First-principles data

Formula & Space group & Case & Functional & Remark & ΔE$_{f}$ [eV] \\
\hline
PtPd2Ni5 & Pmm2 & neutral Ni vacancy (site 5 of 5), 32-atom cell, from the pure elements & PET-OMat-S (machine-learned potential) & - & 1.23 \\
LaPo & Fm-3m & neutral Po vacancy, 32-atom cell, Po-rich & PET-MAD-S 1.6 (machine-learned potential) & - & 3.81 \\
tetragonal CaSc$_{2}$In$_{9}$ & P4/mmm & neutral vacant In site (site 2 of 4), 24-atom supercell, elemental reference states & r²SCAN & doubtful & 0.85 \\
tetragonal KTiF$_{2}$Cl$_{2}$ & P4/mmm & neutral K self-interstitial, 24-atom supercell, elemental reference states & OFR2 & doubtful: it includes the strain energy of another functional's geometry & -1.19 \\
monoclinic In$_{3}$Al$_{2}$NP$_{4}$ & Cm & neutral Li interstitial, 30-atom supercell, elemental reference states & r²SCAN+D3(BJ) & doubtful: it includes the strain energy of another functional's geometry & -0.13 \\
cubic Cs$_{2}$LiCoC$_{6}$N$_{6}$ & Fm$\bar{3}$m & neutral vacant C site, 32-atom supercell, elemental reference states & r²SCAN & - & 2.73 \\
monoclinic Ga$_{2}$AlBAs$_{4}$ & Cm & neutral Cu interstitial, 48-atom supercell, elemental reference states & GGA-PBEsol & - & 1.64 \\
monoclinic Mg$_{4}$Zn$_{4}$S$_{7}$Se & Pm & neutral vacant Zn site (site 4 of 4), 32-atom supercell, elemental reference states & DFT-LDA & doubtful: it includes the strain energy of another functional's geometry & 4.32 \\
hexagonal ScTiNi$_{4}$Ga$_{2}$ & P$\bar{6}$m2 & neutral vacant Sc site, 32-atom supercell, elemental reference states & HSE & doubtful: it includes the strain energy of another functional's geometry & 4.49 \\
monoclinic In$_{3}$GaSe$_{2}$S$_{2}$ & Cm & neutral S self-interstitial, 24-atom supercell, elemental reference states & r²SCAN+D3(BJ) & - & 1.05 \\
ScGe2 & C2/c & neutral Ge vacancy (site 1 of 3), 48-atom cell, Ge-rich & GGA-PBEsol & - & 1.45 \\
rhombohedral Li$_{4}$OsH$_{6}$ & R$\bar{3}$c & neutral vacant Os site, 44-atom supercell, elemental reference states & vdW-DF2 & doubtful: it includes the strain energy of another functional's geometry & 3.83 \\
Y2Sc4InN7 & R-3m & neutral Sc vacancy (site 2 of 2), 42-atom cell, from the pure elements & MACE-MPA-0 (machine-learned potential) & - & 7.19 \\
monoclinic Ga$_{6}$NAs$_{4}$Sb & Cm & neutral Ga self-interstitial, 36-atom supercell, elemental reference states & GGA-PBEsol & - & 0.56 \\
tetragonal MgLa$_{2}$Pd$_{2}$ & P4/mbm & neutral O interstitial, 30-atom supercell, elemental reference states & r²SCAN+D3(BJ)-ATM & - & -5.27 \\
monoclinic Cd$_{2}$HgSeTe$_{2}$ & C2 & neutral vacant Hg site, 24-atom supercell, elemental reference states & GGA-PBEsol & - & 1.65 \\
tetragonal ScZrTiAl & P4/nmm & neutral Zr-on-Ti antisite, 32-atom supercell, elemental reference states & r²SCAN & - & -0.01 \\
trigonal CsK$_{2}$ScP$_{2}$O$_{8}$ & P$\bar{3}$m1 & neutral H interstitial, 28-atom supercell, elemental reference states & GGA-PBEsol & doubtful & 2.58 \\
Cs2ZnS2 & Ibam & neutral Cs vacancy, 30-atom cell, from the pure elements & r²SCAN+D3(BJ)-ATM & - & 3.39 \\
Sr4Ca3Au2 & C2/m & neutral Sr vacancy (15-fold site), 27-atom cell, from the pure elements & r²SCAN+SOC & doubtful: it includes the strain energy of another functional's geometry & 1.16 \\
trigonal Pt$_{5}$S$_{5}$Se$_{3}$Te$_{2}$ & P3m1 & neutral vacant Te site (site 2 of 2), 45-atom supercell, elemental reference states & HSE06+D3(BJ) & doubtful: it includes the strain energy of another functional's geometry & 2.25 \\
cubic BaCuAs & P2$_{1}$3 & neutral O interstitial, 24-atom supercell, elemental reference states & HSE & doubtful: it includes the strain energy of another functional's geometry & -1.65 \\
PdSnS & Pca21 & neutral Sn-on-Pd antisite, 24-atom cell, from the pure elements & r²SCAN & - & 2.00 \\
orthorhombic PtNi$_{14}$Cu & Amm2 & neutral vacant Ni site (site 2 of 7), 48-atom supercell, elemental reference states & GGA-PBEsol & - & 1.73 \\